Compound; Space group; System; Functional; Remark; Energy to exchange two nearby atoms [eV]
YTa7O19; P-6c2; Ta and Y on each other's sites, charge: 0; DFT (r2SCAN); -; 2.25
NbO-type WN; -; interchange of one N atom and one W atom, charge: 0; DFT (r2SCAN); ends as another defect, in which an exchanged atom lies far from the site that it was given; 5.42
Y(SeO4)F; C2/m; F and O on each other's sites, charge: 0; DFT (r2SCAN); -; 3.58
orthorhombic HfSnO4; Cmmm; interchange of one Hf atom and one Sn atom, charge: 0; DFT (r2SCAN); -; 0.23
orthorhombic Cd2GeP4; Pnma; interchange of one Cd atom and one Ge atom, charge: 0; DFT (r2SCAN); -; 1.92
monoclinic Sr(SCN)2; C2/c; interchange of one N atom and one S atom, charge: 0; DFT (r2SCAN); -; 0.60
cubic Ca2Ru2O7; Fd-3m; interchange of one Ca atom and one Ru atom, charge: 0; DFT (r2SCAN); -; 1.66
BiF5; I4/m; Bi and F on each other's sites, charge: 0; r²SCAN+rVV10; ends as another defect, in which an exchanged atom lies far from the site that it was given; 2.27
cubic ZnRh2O4; Fd-3m; interchange of one Rh atom and one Zn atom, charge: 0; DFT (r2SCAN); -; 1.80
tetragonal Zn3P2S8; P-4n2; interchange of one P atom and one S atom, charge: 0; DFT (r2SCAN); -; 4.07
orthorhombic perovskite LaScO3; -; interchange of one La atom and one Sc atom, charge: 0; DFT (r2SCAN); -; 3.28
D022 VPd3; I4/mmm; interchange of one Pd atom and one V atom, charge: 0; DFT (r2SCAN); -; 0.50
orthorhombic Zr2CuSi4; Cmcm; interchange of one Cu atom and one Si atom, charge: 0; DFT (r2SCAN); -; 0.87
NiPd4; I4/mmm; Ni and Pd on each other's sites, charge: 0; DFT (r2SCAN); -; 0.26
Nb2SnC MAX phase; P63/mmc; interchange of one Nb atom and one Sn atom, charge: 0; DFT (r2SCAN); -; 4.35
L12 TaIr3; -; interchange of one Ir atom and one Ta atom, charge: 0; DFT (r2SCAN); -; 4.02
eta-Ti3NiAl2O; -; interchange of one Al atom and one Ni atom, charge: 0; DFT (r2SCAN); -; 1.13
tetragonal Fe4Ge; I4/m; interchange of one Fe atom and one Ge atom, charge: 0; DFT (r2SCAN); -; 0.11
cubic perovskite SrNbO3; -; interchange of one Nb atom and one Sr atom, charge: 0; DFT (r2SCAN); ends as another defect, in which an exchanged atom lies far from the site that it was given; 5.12
monoclinic Zr2NiP; P21/m; interchange of one Ni atom and one Zr atom, charge: 0; DFT (r2SCAN); -; 4.65
Ca3Si9B36C; R3m; B and Si on each other's sites, charge: 0; DFT (r2SCAN); -; 1.43
CoS2; Pa-3; Co and S on each other's sites, charge: 0; DFT (r2SCAN); -; 6.75
triclinic Li6Zr6HCl18; P1; interchange of one Li atom and one Zr atom, charge: 0; DFT (r2SCAN); -; 2.26
hexagonal La5Bi3; P63/mcm; interchange of one Bi atom and one La atom, charge: 0; r²SCAN+rVV10; ends as another defect, in which an exchanged atom lies far from the site that it was given; 3.08
BaHfSi3O9; P-6c2; Hf and Si on each other's sites, charge: 0; DFT (r2SCAN); -; 3.14
trigonal Sr5Nb4O15; P-3c1; interchange of one Nb atom and one Sr atom, charge: 0; DFT (r2SCAN); -; 3.30
monoclinic Ba5CrN5; C2/m; interchange of one Ba atom and one Cr atom, charge: 0; r²SCAN+rVV10; ends as another defect, in which an exchanged atom lies far from the site that it was given; 5.76
Sc2NiPtC; P4/mmm; Ni and Pt on each other's sites, charge: 0; DFT (r2SCAN); -; 1.67
6H-Ba3CaIr2O9; C2/c; interchange of one Ba atom and one Ca atom, charge: 0; DFT (r2SCAN); -; 3.38
orthorhombic Y3WB7; Cmcm; interchange of one W atom and one Y atom, charge: 0; DFT (r2SCAN); -; 4.38
geikielite (MgTiO3); R-3; Mg and Ti on each other's sites, charge: 0; DFT (r2SCAN); -; 1.46
tetragonal BaPd2As2; P4/mmm; interchange of one As atom and one Pd atom, charge: 0; DFT (r2SCAN); -; 1.32